{"formula": "clean (010) face of orthorhombic NiSi (Pnma, shortest axis b)", "case": "surface Ni atom (bonded to 4 Si, and to S of the adsorbate; 0.2 Å above the adsorbate-free surface's top heavy atom) beside reacted SF4 (split into F2S (on Ni) and 2 × F (on Si)), 0.89 nm⁻² coverage", "xc": "r2SCAN on r2SCAN+rVV10 geometries", "remark": "the thin slab distorts; the surface is metastable, as it has a lower form; other products may be lower", "Q_Bader of Ni (ground state) [e]": -0.36, "final-state partial charge on Ni from Bader analysis, including the charge of the core hole [e]": -0.03}
{"formula": "bare Ni(111)", "case": "ordered monolayer of the carboxylic acid C12H24O2 (R-COOH → RCOO* + ½ H2, R = undecyl), 4.81 molecules per nm², 1 per cell", "xc": "rev-vdW-DF2", "remark": "not checked against measurements; uncertain by about 0.2 μB", "spin moment of the ferromagnetic slab after coating minus that before [μB per molecule]": 0.2}
{"formula": "bare Mo(110) substrate", "case": "ordered monolayer of the alcohol C10H5F17O (R-OH → RO* + ½ H2, R = 1H,1H,2H,2H-perfluorodecyl), 1-molecule cell, 2.86 molecules/nm²", "xc": "optB88-vdW on rev-vdW-DF2 geometries", "remark": "not checked against measurements; noisy by about 0.05 eV", "work function of the unfunctionalized surface [eV]": 4.84}
{"formula": "N vacancy near the interface of Si3N4 on the polar faces of GaN", "case": "amorphous Si3N4 on GaN(000-1) (N face), interface no. 2, 3.7 Å from the interface into the Si3N4, site with 3 Si nearest neighbours", "xc": "TASK", "remark": "one site in one model; one charge is only metastable; the glass itself may hold the carrier; includes a wider rearrangement of the stack; not converged with the cell's size; the same calculation in HSE06 missed its lab check", "Et − Ev (+3/+2), GaN [eV]": 0.47, "Et − Ev (+2/+1), GaN [eV]": 0.32}
{"formula": "HfZrO4", "sg": "Pc", "case": "Al on Zr's site next to N on O's site, polar orthorhombic phase, Hf and Zr in alternate (001) planes, charge +1, spin 1/2, on the O site with 1 Hf and 2 Zr at a mean 2.11 Å, about C1 symmetry", "xc": "hybrid DFT (HSE06)", "total net spin on aluminum atoms [electrons]": -0.01, "total net spin on hafnium atoms [electrons]": 0.00, "total net spin on nitrogen atoms [electrons]": 0.82, "total net spin on oxygen atoms [electrons]": 0.18, "total net spin on zirconium atoms [electrons]": 0.01}
{"formula": "clean c-TaN(100) with a distorted structure", "case": "intact adsorbed MoCl5, 0.65 nm⁻² coverage", "xc": "r2SCAN on r2SCAN+rVV10 geometries", "remark": "the thin slab distorts; the surface is metastable, as it has a lower form; may be in another magnetic state", "Φ_(surface+adsorbate) [eV]": 4.81}
{"formula": "amorphous In-Ga-Zn oxide (In:Ga:Zn = 1:4:1)", "case": "Ga atom (bonded to 5 O; 3.70 Å from the defect) at an O vacancy holding one H (charge -1; as H on metal; the missing O was bonded to 3 Ga; nearest metals Ga at 1.7 Å, Ga at 1.7 Å, Ga at 1.7 Å, Ga at 3.5 Å and Ga at 3.7 Å)", "xc": "HSE06 on r2SCAN geometries", "remark": "such values missed their lab check; a learned potential made the glass; metals trap two of the electrons, and in HSE06 such forms are almost never as stable as charge +1", "⁷¹Ga quadrupolar coupling constant C_Q [MHz]": -17.1}
{"formula": "AlGa3P4", "sg": "P-43m, No. 215", "case": "Ru_{Ga}, atomically ordered alloy", "xc": "DD-RSH-CAM", "d_min(Ru–P), q = +1 [angstrom]": 2.26, "Ru off-site displacement, q = +1 [angstrom]": 0.01, "d_min(Ru–P), q = 0 [angstrom]": 2.28, "Ru off-site displacement, q = 0 [angstrom]": 0.11, "d_min(Ru–P), q = -1 [angstrom]": 2.31, "Ru off-site displacement, q = -1 [angstrom]": 0.00}
{"formula": "bare Ag(111) substrate", "case": "ordered monolayer of the alkyne C20H38 (R-C≡CH → RCC* + ½ H2, R = octadecyl), 1-molecule cell, 4.63 molecules/nm²", "xc": "rev-vdW-DF2", "remark": "this kind of calculation missed its lab check", "monolayer thickness (top atom of the uncoated surface to top atom of the molecules, excluding H) [angstrom]": 20.4}
{"formula": "a-In–Ga–Zn–O with cation ratio In:Ga:Zn = 1:3:6", "case": "H atom (neighbours Zn at 1.64 Å (which has 4 O), In at 1.95 Å (5 O); nearest O at 2.60 and 2.64 Å; H at 2.12 Å) at an O vacancy holding two H (charge 0; as two H on metals; the missing O was bonded to 3 In and 1 Zn; nearest metals Zn at 2.3 Å, In at 2.3 Å, In at 2.4 Å, In at 2.5 Å and In at 3.0 Å)", "xc": "LAK on r2SCAN geometries", "remark": "such values missed their lab check, which had only other elements; a learned potential made the glass", "²H C_Q [MHz]": 0.054, "electric-field-gradient (EFG) asymmetry η": 0.46}
{"formula": "reaction Al(iPr-amd)(CH3)2* → Al(CH3)2* + iPr-amd* on Al-terminated θ-CuAl2(001)", "case": "iPr-amd: N,N'-diisopropylacetamidinate", "xc": "harmonic transition-state theory on optB88-vdW//rev-vdW-DF2", "remark": "the same calculation in rev-vdW-DF2 missed its lab check on barriers", "log10 of the reaction probability per gas-surface collision at 300 °C": -0.4}
{"formula": "the transition state of the gas-phase protolysis PtCl2(CO)2 + HBr → PtBrCl(CO)2 + HCl", "case": "singlet path", "xc": "ωB97X-D3(BJ)", "absolute value of the imaginary frequency [cm⁻¹]": 646, "net Hirshfeld charge on the first reactant moiety [e]": 0.16}
{"formula": "Pt diffusion along the coincidence interface of Rh(111) with Ti-terminated TiN(111)", "case": "matched at 16:13 surface cells, rotated by 13.9°, TiN strained by -0.4% and -0.4%", "xc": "DFT (r2SCAN)", "remark": "this method missed its lab check; an idealized interface; metastable, as the host can rebuild around the defect", "E_segr vs the solute in its ground-state site in bulk Rh (<0 = bound) [eV]": -0.32}
{"formula": "gaseous WC4F6O4 in the saturated vapor over solid W2(O2CCF3)4", "case": "molecules joined by long bonds, space group P-1, 1 formula unit per primitive cell, hypothetical packing copied from the Mo analogue", "xc": "r2SCAN+rVV10//rev-vdW-DF2", "remark": "the same calculation in rev-vdW-DF2 missed its lab check on differences between like compounds; melting and decomposition are ignored; a very soft mode may overstate the entropy and pressure", "mole fraction at T(P_vap = 1 Torr)": 1.9e-27}
{"formula": "cubic indium phosphide", "sg": "F-43m, No. 216", "case": "Cd_{In}–Si_{In} complex, lowest-energy configuration for each charge state", "xc": "DD-r2SCAN", "defect relaxation volume for q = 0 [Å^3]": -17.3, "minimum dE_f/dε over defect orientations for biaxial tensile strain in the (001) plane, charge state 0 [meV/%]": 62, "maximum dE_f/dε over defect orientations for biaxial tensile strain in the (001) plane, charge state 0 [meV/%]": 74, "strain derivative of the defect formation energy for uniaxial stress along [110] (tensile strain positive), charge state 0, minimum over defect orientations [meV/%]": 29, "maximum ∂E_form/∂ε over orientations, uniaxial tension along [110] with lateral relaxation, charge state 0 [meV/%]": 36}
{"formula": "an extra Mo atom in amorphous GeS2", "case": "Fermi level at mid-gap", "xc": "r2SCAN+rVV10 on r2SCAN geometries", "remark": "not checked against measurements; a learned potential made the glass; no lower charge was tried; the guest binds to a flaw of the glass in some cells", "minimum-energy charge state q [e]": 0.00}
{"formula": "zinc-blende ZnSe", "case": "Al_{Zn}–H_{i} complex, charge 0, C3v symmetry, local vibrational mode: the highest of 3, mainly a stretch of Al-H", "xc": "PBEsol at r2SCAN's lattice", "harmonic frequency calculated in the 64-atom host supercell with one k-point [cm⁻¹]": 1611}
{"formula": "carbon-doped oxide (SiCOH) with one CH3 per Si (amorphous Si22C22O33H66 model)", "case": "one NO molecule, transition-state structure in one cell's limiting constriction, whose centre lies 1.68 Å from the nearest atom of the undistorted network, shortest contact 2.50 Å from guest O to host H", "xc": "r2SCAN+rVV10", "remark": "the glass is a bond-switching model; the search can miss sites where the gas takes an electron or reacts; what the saddle joins is unconfirmed; one of the path's saddles is unconfirmed, so the barrier may be too low; a lower path may be missing; the top is approximate, as no saddle converged", "highest harmonic frequency from the guest-only partial Hessian [cm⁻¹]": 1990, "harmonic wavenumber ν̃ of the 2nd highest guest mode in a rigid glass matrix [cm⁻¹]": 180, "3rd highest guest harmonic frequency in the frozen-host approximation [cm⁻¹]": 140, "4th largest harmonic wavenumber of the guest species with the host immobilized [cm⁻¹]": 130, "5th largest harmonic wavenumber of the guest species with the host immobilized [cm⁻¹]": 100}
{"formula": "adsorbate-free Cu(100)", "case": "surface Cu atom (bonded to 8 Cu, and to C and Al of the adsorbate; 0.2 Å above the adsorbate-free surface's top heavy atom) beside the adsorbed product of the step AlMe3 → AlMe2* + Me*, 0.99 nm⁻² coverage", "xc": "r2SCAN ΔSCF on r2SCAN+rVV10 geometries", "remark": "its lab check passed, but had no case like this; the product may have lower forms", "Cu 2p3/2 BE (vs. EF, one-point calibration to experiment) [eV]": 932.69, "Cu 2p3/2 binding energy shift relative to the substrate peak [eV]": -0.12, "Cu 2p3/2 CLS in the initial-state approximation, relative to the substrate peak [eV]": -0.23, "relaxation contribution to the Cu 2p3/2 chemical shift with respect to the substrate peak [eV]": 0.11}
{"formula": "gallium antimonide-I", "case": "Si_{Sb}–V_{Sb} complex, q = +2", "xc": "DFT (r2SCAN)", "Bader charge of one Ga atom 1.8 Å from the defect center [e]": 0.24, "mean Bader charge per atom for 2 Ga atoms lying 3.3 Å from the defect center [e]": 0.29, "mean Bader charge per atom for 2 Sb atoms lying 3.7 Å from the defect center [e]": -0.31, "mean Bader charge per atom for 2 Ga atoms lying 3.9 Å from the defect center [e]": 0.30, "Bader charge of one Ga atom 4.4 Å from the defect center [e]": 0.27, "Bader charge of one Sb atom 4.8 Å from the defect center [e]": -0.30}
{"formula": "V_O–N complex (2 N in place of 2 O next to the vacancy) near the a-SiO2/a-InGaZnO4 interface in model 2", "case": "6.6 Å deep in a-InGaZnO4, measured from interface 1", "xc": "DFT (r2SCAN)", "remark": "one site in one model; a metastable level in HSE06; the glass itself may hold the carrier; involves a charge at which two N have bonded as N2 or its anion; includes a wider rearrangement of the stack; an unsure charge correction; the same calculation in HSE06 missed its lab check", "Et − Ev (+5/+4), a-InGaZnO4 [eV]": 1.45, "Et − Ev (+4/+3), a-InGaZnO4 [eV]": 1.46}
{"formula": "aqueous oxidation of the Ge-Ge bond of Ge(OGeH3)2(GeH3)-GeH3 (a cluster model of germanium under its native oxide) by peracetic acid", "case": "reactants plus 3 explicit H2O, etchant conc. 1 M, multistep oxidative route", "xc": "r2SCAN-D4/SMD//B3LYP-D4", "remark": "this method missed its lab check; ωB97M-V's barriers for Ge and SiGe are far above those from measured etch rates", "ΔG‡(25 °C, largest rise from reactants or any earlier minimum) [kJ/mol]": 58.6, "log10 of the Eyring rate constant per bond (s⁻¹) at 25 °C and 1 M etchant": 2.5}
{"formula": "SiO2/Si(001) (model 3)", "case": "Si atom (bonded to 1 H at 1.48 Å and 3 Si at 2.31 to 2.33 Å; bonded to the added H; 2.1 Å into the Si from the interface) at a Si vacancy with added 3 H (charge +1; 3.3 Å into the Si from the interface) in a stack", "xc": "hybrid DFT (HSE06)", "remark": "one small model of the interface", "IAO partial charge on Si in the ground state [e]": -0.01}
{"formula": "TiN", "sg": "Fm-3m", "case": "cleavage through a sheet of B on N sites in the (100) plane, 2.79 B per nm² or 1 per 4 primitive cells of the plane, neutral cell, cut between atomic planes 2.12 Å apart, with Ti and N outermost on both sides", "xc": "PBEsol on rescaled r2SCAN geometries", "remark": "not checked against measurements", "change in relaxed cleavage energy per boron atom (energy of segregation from the crystal to the cleaved surface, negative means embrittlement) [eV]": 0.05, "relative change in relaxed W_sep vs. the pure crystal [%]": 0.7, "energy per unit cross-sectional area to cleave into two relaxed surfaces [J/m2]": 3.00}